Calculated properties

PET-OMat-S (machine-learned potential) gives ordered Mo₀.₅W₀.₅O₃ in P4/mmm ((001) plane strained biaxially by +1.5%) an E_strain of 11.16 meV atom⁻¹ and a ⟨σ∥⟩ (tension positive) of 8.131 GPa. DFT (PBE) predicts that Hf2WTiO8 in C2/m (-0.8% biaxial strain in the (010) plane) has an E_strain of 1.917 meV atom⁻¹ and a ⟨σ∥⟩ (tension positive) of -2.758 GPa. DFT (PBEsol) predicts that NbP in I4₁md ((001) plane strained biaxially by +2%) has an E_strain of 14.93 meV atom⁻¹ and a ⟨σ∥⟩ (tension positive) of 7.666 GPa. MACE-MPA-0 (machine-learned potential) predicts that YGa₃O₆ in R3 ((0001) plane strained biaxially by -3%) has an E_strain of 23.71 meV atom⁻¹ and a ⟨σ∥⟩ (tension positive) of -11.81 GPa.